Calculated properties

Pt2GeSi in P2_1/m, No. 11, (010) face, 3.6 Å film by PBEsol → electron work function 4.89 eV
Mn2P2As3Cl3 in P31m, No. 157, atomically thin sheet, 1 layer by PBE (remark: doubtful) → electron work function 5.78 eV
Mo (molybdenum), (001) surface slab, about 8 Å thick, with Au for the outermost Mo by PBE → electron work function 5.03 eV
D023 hafnium trialuminide, (100) face, 10.0 Å film by r2SCAN+rVV10 → electron work function 4.39 eV
Sb2Te3 (antimony tritelluride), Br incorporated on the Te sublattice (6-fold site) in a sheet, 4.76% Br by PW91 → electron work function 3.87 eV
TiMoSi2 in Pmn21, (100) surface, 5.9 Å film by PBEsol → electron work function 4.49 eV
In3AsSb2 in P-3m1, No. 164, (10-10) face, 10.6 Å film by PBEsol → electron work function 4.33 eV
FeSi-type rhodium monogermanide, (001) face, 4.8 Å film by PBE → electron work function 4.46 eV
NiAs-type chromium(II) telluride, (10-10) face, 3.6 Å film by PBEsol → electron work function 4.57 eV
B27 titanium monosilicide, (001) face, 5.0 Å film by PBEsol → electron work function 4.36 eV
rhombohedral elemental bismuth, (0001) face, 15.5 Å film by r2SCAN (remark: doubtful) → electron work function 4.12 eV [lab value: Bi (α-As type, R-3m): work function 4.3 eV]
HfSeTe in P3m1, No. 156, atomically thin sheet, 3 layers by PBE+D3(BJ) (remark: doubtful) → electron work function 4.74 eV
Au (gold), (111) surface slab, about 12 Å thick, with Ag for the outermost Au by r2SCAN (remark: doubtful) → electron work function 4.54 eV
PtZrSnSe6, Bi substituting for Sn in a sheet, 1 in 4 by RPBE → electron work function 5.60 eV
Ti2SiGe in P-6m2, No. 187, (010) face, 5.2 Å film by r2SCAN → electron work function 3.89 eV
WSi2 (tungsten silicide), (001) surface slab, about 8 Å thick, with As for the outermost Si by PBE → electron work function 4.84 eV